According to ωB97M-V/SMD//B3LYP-D4, the second intermediate in the aqueous cleavage of the Si-Si bond of Si(OH)3-SiH2OH (a cluster model of silicon) by HF2⁻ (3 further explicit waters, etchant at 1 mol/L, associative path; at this point: with the bond broken and a new group on the center) has an IAO charge on the central Si atom of 1.98 e, an IAO charge on the leaving Si of 0.18 e and a Si–F Wiberg index for the newly created bond of 0.61.
At the ωB97M-V/SMD//B3LYP-D4 level, the third transition state in the aqueous cleavage of the Si-Si bond of SiH2(SiH3)-SiH3 (a cluster model of silicon) by NH2O⁻ (3 further explicit waters, etchant at 1 mol/L, associative path; at this point: H transfer) shows an IAO charge on the central Si atom of 0.84 e and an IAO charge on the leaving Si of 0.04 e.